{"compound": "Ga2Al2As3Sb", "space_group": "#42", "method": "MACE-MPA-0 (machine-learned potential)", "bulk modulus [GPa]": 62}
{"compound": "Hf4Si2CN", "space_group": "P-3m1", "method": "PBEsol", "lowest optical phonon at the zone centre (negative if imaginary) [cm⁻¹]": 66.47, "resistivity from phonons at 300 K (in the basal plane) [μΩ cm]": 15.71, "resistivity from phonons at 300 K (along c) [μΩ cm]": 26.38, "electron-phonon coupling constant λ": 0.467, "electrons' mean free path at 300 K [nm]": 7.188}